Computed values

[DFT-r2SCAN] Sc₃InYN₅ (Imm2): volume per atom = 12.3 Å³ per atom
[DFT-HSE06] GaB₂ (P6/mmm): volume per atom = 9.3 Å³ per atom
[MS-PBEl] KAgO2 (C2/m): volume per atom = 17.6 Å³ per atom
[DFT-HSE06] Ta₇Pt (I4/mmm), -1% strain applied along the [100] axis: volume per atom = 17.5 Å³ per atom